CCHCHCO* → CCHCHC* + O* on Pt(111) by optB88-vdW//rev-vdW-DF2 (remark: the same calculation in rev-vdW-DF2 missed its lab check) => E_TS − E_IS, with the adsorbed reactant as initial state 2.54 eV
CH₃CH₂I(ads) → C₂H₅(ads) + I(ads) on Ru(0001) at a Cl precoverage of 5.9 nm⁻², 1.02 nm² surface supercell by optB88-vdW//rev-vdW-DF2 (remark: the same calculation in rev-vdW-DF2 missed its lab check on clean surfaces' barriers) => E_TS − E_IS, with the adsorbed reactant as initial state 1.00 eV, reverse activation energy relative to the separately adsorbed products 1.92 eV, transition-state destabilization relative to the clean surface, both energies referenced to the gas (positive = less stable) 1.05 eV
MoI₄(ads) → MoI₃(ads) + I(ads) on Mo(110) at a Si precoverage of 10.7 nm⁻², 1.12 nm² surface supercell by RPBE//rev-vdW-DF2 (remark: an adsorbed state may be short-lived) => E_TS − E_IS, with the adsorbed reactant as initial state 0.03 eV
splitting of adsorbed cod into adsorbed cyclo[CH₂CH₂CHCHCH₂CHCHCH] and adsorbed H on Rh(100), cod: 1,5-cyclooctadiene by rev-vdW-DF2 (remark: this method missed its lab check) => E_TS − E_IS, with the adsorbed reactant as initial state 0.13 eV, E_TS − E(gas-phase reactant) -2.23 eV
the reaction Co(tmeda)Cl2* → Co(CH3N(CH2)CH2CH2N(CH3)CH3)Cl2* + H* on Si-terminated CoSi2(111) precovered with 8.1 Cl per nm², 1.49 nm² cell, tmeda: tetramethylethylenediamine by optB88-vdW//rev-vdW-DF2 (remark: the same calculation in rev-vdW-DF2 missed its lab check on clean surfaces' barriers; the surface itself rearranges; the barrier may be far too high, as the path may not begin at the reactant's lowest pose) => E_TS − E_IS, with the adsorbed reactant as initial state 2.47 eV
CH₃CH₂I* → C₂H₅* + I* on EtCp-precovered Ir(111) (1.9 EtCp/nm²), 1.61 nm² surface supercell by rev-vdW-DF2 (remark: this method missed its lab check on clean surfaces' barriers; further bonds break past the saddle) => E_TS − E_IS, with the adsorbed reactant as initial state 0.35 eV, reverse activation energy relative to the separately adsorbed products 1.60 eV
reaction COH* → CO* + H* on Al-terminated D023-ZrAl₃(110) by optB88-vdW//rev-vdW-DF2 (remark: the same calculation in rev-vdW-DF2 missed its lab check) => E_TS − E_IS, with the adsorbed reactant as initial state 0.52 eV
the reaction Hf(NH2)(Cp)* → Hf(NH2)* + (Cp)* on Hf/N-terminated HfN(100) by optB88-vdW//rev-vdW-DF2 (remark: the same calculation in rev-vdW-DF2 missed its lab check; the saddle has no imaginary mode on a rigid slab; close to its periodic image, so may depend on the cell's size; DFT didn't follow the whole path) => E_TS − E_IS, with the adsorbed reactant as initial state 1.68 eV
dissociation of adsorbed CH₃NC(CH₃)NCH₂ into adsorbed CH₃NC(CH₃)NCH and H on the Al/Ru-terminated RuAl(110) surface by rev-vdW-DF2 (remark: this method missed its lab check) => E_TS − E_IS, with the adsorbed reactant as initial state 0.07 eV, E_TS − E(gas-phase reactant) -3.07 eV
BH₂OC(CH₃)(CHC(CH₃)(O))* → acac* + BH₂* on Co(0001), acac: acetylacetonate by optB88-vdW//rev-vdW-DF2 (remark: the same calculation in rev-vdW-DF2 missed its lab check; a lower, chelated state may have been missed) => E_TS − E_IS, with the adsorbed reactant as initial state 0.80 eV
reaction TiCpCl3* → TiCl3* + (Cp)* on Al-terminated γ-TiAl(110) precovered with 19.0 Ti per nm², 1.37 nm² surface supercell by r²SCAN+rVV10//rev-vdW-DF2 (remark: the same calculation in rev-vdW-DF2 missed its lab check on clean surfaces' barriers; the surface itself rearranges; the layer rearranges into a lower form than its reference; an adsorbed state may be short-lived; it may split as it lands; the barrier may be far too high, as the path may not begin at the reactant's lowest pose; the path may rise further; only an estimate, as no saddle converged; the slab's lower magnetic state isn't used) => E_TS − E_IS, with the adsorbed reactant as initial state 0.79 eV
dissociation of adsorbed NiCl₂ into adsorbed NiCl and Cl on the H-covered, Si-terminated NiSi₂(111) surface (7.8 H nm⁻²), 1.15 nm² surface supercell by optB88-vdW//rev-vdW-DF2 (remark: the same calculation in rev-vdW-DF2 missed its lab check on clean surfaces' barriers; the layer rearranges into a higher form than its reference, and a lower one may exist; it may split as it lands) => E_TS − E_IS, with the adsorbed reactant as initial state 0.52 eV
reaction TaH2(NH3)Cp2* → TaH2(NH2)Cp2* + H* on N-terminated ε-TaN(10-11) by r²SCAN+rVV10//rev-vdW-DF2 (remark: the same calculation in rev-vdW-DF2 missed its lab check; an adsorbate's ring lies on the surface, and has nearly left its metal; the saddle is mainly another motion than the bond's breaking) => E_TS − E_IS, with the adsorbed reactant as initial state 1.61 eV
Ni(CH₂CHCH₂)₂* → Ni(CH₂CHCH₂)(CH₂CHCH)* + H* on Ni-precovered Al/Ni-terminated NiAl(110) (22.4 Ni/nm²), 0.94 nm² surface supercell by rev-vdW-DF2 (remark: this method missed its lab check on clean surfaces' barriers; the surface itself rearranges; the layer rearranges into a higher form than its reference, and a lower one may exist; an adsorbed state may be short-lived) => E_TS − E_IS, with the adsorbed reactant as initial state 0.91 eV
Co(CO)₃(NO)_ads → Co(CO)₃_ads + NO_ads on the Co/Si-terminated (100) face of CoSi (areal density of preadsorbed Si = 13.7 nm⁻²), 1.17 nm² surface supercell by RPBE//rev-vdW-DF2 (remark: an adsorbed state may be short-lived; the surface itself rearranges) => E_TS − E_IS, with the adsorbed reactant as initial state 0.12 eV
the reaction CHCHC* → CCHC* + H* on Si-terminated HfSi(210) (axes b < c < a) by rev-vdW-DF2 (remark: this method missed its lab check) => E_TS − E_IS, with the adsorbed reactant as initial state 1.24 eV
surface reaction Al(N(CH₃)₂)(ads) → Al(ads) + N(CH₃)₂(ads) on Ni₂Al₃(101̄1) with Al termination by rev-vdW-DF2 (remark: this method missed its lab check) => E_TS − E_IS, with the adsorbed reactant as initial state 0.74 eV
dissociation of adsorbed CHCHC into adsorbed CHC and CH on Al/Cu-terminated η2-CuAl(001) (axis setting b < c < a) by optB88-vdW//rev-vdW-DF2 (remark: the same calculation in rev-vdW-DF2 missed its lab check; the surface itself rearranges; a much lower path may exist) => E_TS − E_IS, with the adsorbed reactant as initial state 1.58 eV
reaction Al(N(CH3)2)2Cl* → Al(N(CH3)2)2* + Cl* on Al/Cu-terminated θ-CuAl2(101) by RPBE//rev-vdW-DF2 (remark: the top lies below the separated reactants or products) => E_TS − E_IS, with the adsorbed reactant as initial state 0.38 eV, E_TS − E(gas-phase reactant) -0.52 eV
Ni(111): BH₂OC(CH₃)(CHC(CH₃)(O))* -> BHOC(CH₃)(CHC(CH₃)(O))* + H* by r²SCAN+rVV10//rev-vdW-DF2 (remark: the same calculation in rev-vdW-DF2 missed its lab check; a lower, chelated state may have been missed) => E_TS − E_IS, with the adsorbed reactant as initial state 0.17 eV
elementary step SiICH₃* → CH₃* + SiI* over the Si termination of C49-TiSi₂(021) indexed with a < c < b by RPBE//rev-vdW-DF2 => E_TS − E_IS, with the adsorbed reactant as initial state 1.34 eV
reaction Si2H6* → 2 SiH3* on Si-terminated tetragonal MoSi2(112) precovered with 4.0 N(CH3)2 per nm², 1.24 nm² surface supercell by optB88-vdW//rev-vdW-DF2 (remark: the same calculation in rev-vdW-DF2 missed its lab check on clean surfaces' barriers; the barrier may be too high, as the path starts above the reactants' lowest state) => E_TS − E_IS, with the adsorbed reactant as initial state 1.51 eV, E_TS − E(gas-phase reactant) 1.04 eV, transition-state destabilization relative to the clean surface, both energies referenced to the gas (positive = less stable) 0.84 eV
the reaction Ti(cyclo[CCHCHCHCH])* → Ti* + cyclo[CCHCHCHCH]* on Si/Ti-terminated Ti5Si3(0001) by r²SCAN+rVV10//rev-vdW-DF2 (remark: the same calculation in rev-vdW-DF2 missed its lab check; run without spin, with rev-vdW-DF2's change with spin added; the program warned about an electronic state; the saddle has no imaginary mode on a rigid slab) => E_TS − E_IS, with the adsorbed reactant as initial state 0.90 eV
dissociation of adsorbed SiH₃Cl into adsorbed SiH₂Cl and H on the O-covered, Si-terminated Mo₃Si(110) surface (17.0 O nm⁻²), 1.35 nm² surface supercell by r²SCAN+rVV10//rev-vdW-DF2 (remark: the same calculation in rev-vdW-DF2 missed its lab check on clean surfaces' barriers; the surface itself rearranges; the layer rearranges into a lower form than its reference; it may split as it lands; the layer has a lower arrangement that the search missed; counts from the reactant's rearranged layer; the top may be too high, as its layer is in a higher form than the reactant's; the search may have missed a lower arrangement of the layer; may include a further rebuilding of the surface; only an estimate, as no saddle converged) => E_TS − E_IS, with the adsorbed reactant as initial state 4.65 eV
NbSi₂(101̄2) surface reaction Nb(CH₃)₃Cl₂* → Nb(CH₃)₃Cl* + Cl* (Si-terminated slab, 13.7 at./nm² of preadsorbed Si), 1.53 nm² surface supercell by optB88-vdW//rev-vdW-DF2 (remark: the same calculation in rev-vdW-DF2 missed its lab check on clean surfaces' barriers; an adsorbed state may be short-lived; a ligand has nearly left the adsorbed molecule; the layer has a lower arrangement that the search missed; the barrier may be too high, as the path starts above the reactants' lowest state) => E_TS − E_IS, with the adsorbed reactant as initial state 0.80 eV
SiH₂I₂(ads) → SiHI₂(ads) + H(ads) on Si-terminated TaSi₂(101̄2), CH₃O-precovered at 7.9 nm⁻², 1.53 nm² surface supercell by r²SCAN+rVV10//rev-vdW-DF2 (remark: the same calculation in rev-vdW-DF2 missed its lab check on clean surfaces' barriers; the surface itself rearranges; the layer rearranges into a lower form than its reference; an adsorbed state may be short-lived; it may split as it lands; the layer has a lower arrangement that the search missed; counts from the reactant's rearranged layer; the top may be too high, as its layer is in a higher form than the reactant's; the search may have missed a lower arrangement of the layer; may include a further rebuilding of the surface) => E_TS − E_IS, with the adsorbed reactant as initial state 1.56 eV